[MGGAC] beta-Lu2Si2O7, Li incorporated on the Si sublattice (LiSi), on 1 of 6 sublattice sites: net spin moment of the cell = 3.001 μB, largest spin moment on one atom = 0.708 μB
[r2SCAN+rVV10] Sc2Co6B in Fm-3m, neutral Sc vacancy (VSc), 36-atom simulation cell, with respect to the elemental phases (remark: doubtful: the cells may be in different spin or electronic states, so their differences needn't come from the stated change): defect formation energy = 1.28 eV